Compound	System	Theory	Remark	Result
Si(111):H (1 H per top Si) after H → I exchange at 5.2 sites/nm²	recoil ejection of I from the surface, outermost I atom with 1 I-Si bond to the surface, recoil along the outward surface normal, 1.15 nm² cell, 0 K	RPBE on r2SCAN geometries	the same calculation in r2SCAN missed its lab check on differences between elements' cohesive energies	unrelaxed removal energy of neutral I (all atoms fixed) 2.29 eV
H-terminated Si0.5Ge0.5(100)-(2×1) (one H per dimer atom) after addition of 3.3 HF per nm²	recoil ejection of F from the surface, outermost F atom with 1 F-Si bond to the surface, recoil along the outward surface normal, 1.22 nm² cell, 0 K	r2SCAN+rVV10 on r2SCAN geometries	not checked against measurements	unrelaxed removal energy of neutral F (all atoms fixed) 6.73 eV
copper (111) (clean starting surface, added fluorine coverage 6.1 nm⁻²)	recoil ejection of Cu from the surface, kick along the outward normal to Cu, 9 Cu-Cu and 1 Cu-F bonds to the surface, 1.44 Å below the highest atom, 0.66 nm² cell at 0 K	r2SCAN+rVV10 on r2SCAN geometries	the same calculation in r2SCAN missed its lab check on differences between elements' cohesive energies	unrelaxed removal energy of neutral Cu (all atoms fixed) 4.79 eV
rearranged form of bare monoclinic HfO2(001), then modified (added HCl: 0.9 per nm²)	recoil ejection of H from the surface, outermost H atom with 1 H-O bond to the surface, recoil along the outward surface normal, 1.06 nm² cell, 0 K	PBEsol on r2SCAN geometries	not checked against measurements	unrelaxed removal energy of neutral H (all atoms fixed) 5.47 eV
aluminum (110) (clean starting surface, added oxygen coverage 1.1 nm⁻²)	recoil ejection of AlO from the surface, kick along the outward normal to the group AlO as a whole with ligands that it shared with its neighbours, which has 6 Al-Al and 2 O-Al bonds to the surface and whose Al lies 0.43 Å below the highest atom, 0.90 nm² cell at 0 K	PBEsol on r2SCAN geometries	the same calculation in r2SCAN missed its lab check on differences between elements' cohesive energies	frozen-geometry removal energy E_rem of neutral AlO 5.93 eV
β-Si3N4(10-10) (bare, then 2 N exchanged for 3 O, 3.0/nm²)	recoil ejection of Si from the surface, Si given momentum along the outward surface normal, 1 Si-N and 3 Si-O bonds to the rest of the surface, Δz = 1.04 Å below the highest atom, 1.32 nm² cell, 0 K	PBEsol on r2SCAN geometries	not checked against measurements	unrelaxed removal energy of neutral Si (all atoms fixed) 18.44 eV
initially bare Mo(100), then modified (added Cl: 1.3 per nm²)	recoil ejection of MoCl from the surface, kick along the outward normal to the group MoCl as a whole with ligands that it shared with its neighbours, which has 9 Mo-Mo and 1 Cl-Mo bonds to the surface and whose Mo lies 2.11 Å below the highest atom, 0.79 nm² cell at 0 K	r2SCAN+rVV10 on r2SCAN geometries	the same calculation in r2SCAN missed its lab check on differences between elements' cohesive energies	frozen-geometry removal energy E_rem of neutral MoCl 8.04 eV
initially bare α-Al2O3(0001), then modified (O replaced by 2 F: 7.3 per nm²)	recoil ejection of AlF from the surface, kick along the outward normal to the group AlF as a whole, which has 1 Al-O and 2 Al-F bonds to the surface and whose Al lies 0.88 Å below the highest atom, 1.37 nm² cell at 0 K	r²SCAN	not checked against measurements	frozen-geometry removal energy E_rem of neutral AlF 12.00 eV
Ge(100)-(2×1), with one H on each dimer atom	recoil ejection of H from the surface, kick along the outward normal to the H atom, which has 1 H-Ge bond to the surface and is outermost, 1.28 nm² cell at 0 K	HSE06 on r2SCAN geometries	the same calculation in r2SCAN missed its lab check on differences between elements' cohesive energies	unrelaxed removal energy of neutral H (all atoms fixed) 3.14 eV
initially bare TiN(100), then modified (added F: 2.8 per nm²)	recoil ejection of TiF from the surface, kick along the outward normal to the group TiF as a whole, which has 5 Ti-N bonds to the surface and whose Ti lies 1.82 Å below the highest atom, 0.71 nm² cell at 0 K	r²SCAN	not checked against measurements	frozen-geometry removal energy E_rem of neutral TiF 8.25 eV
monolayer of MoS2, then modified (S replaced by 2 O: 2.9 per nm²)	recoil ejection of O from the surface, outermost O atom with 1 O-Mo bond to the surface, recoil along the outward surface normal, 1.40 nm² cell, 0 K	r2SCAN+rVV10 on r2SCAN geometries	not checked against measurements	unrelaxed removal energy of neutral O (all atoms fixed) 6.38 eV
substrate-free graphene	recoil ejection of C from the surface, momentum imparted at polar angle 25° from the outward normal, azimuth random among open directions, to the outermost C (3 C–C bonds to the surface), cell area 3.91 nm², T = 0 K	r2SCAN+rVV10 on r2SCAN geometries	the same calculation in r2SCAN missed its lab check on differences between elements' cohesive energies; may be of another electronic state than r2SCAN's	unrelaxed removal energy of neutral C (all atoms fixed) 15.54 eV
SiO2(101) (α-cristobalite) with 4.9 single silanols/nm², post-modified with 1.2 HCl/nm²	recoil ejection of H2O from the surface, H2O launched as a whole along the outward normal, its O having 1 bond to surface Si and lying 1.40 Å below the outermost atom, 1.63 nm² surface cell, T = 0 K	PBEsol on r2SCAN geometries	not checked against measurements	frozen-geometry removal energy E_rem of neutral H2O 6.07 eV
initially bare Ru(0001), then modified (added F: 4.0 per nm²)	recoil ejection of F from the surface, kick along the outward normal to the F atom, which has 3 F-Ru bonds to the surface and lies 0.01 Å below the highest atom, 0.76 nm² cell at 0 K	r²SCAN	this method missed its lab check on differences between elements' cohesive energies	unrelaxed removal energy of neutral F (all atoms fixed) 4.14 eV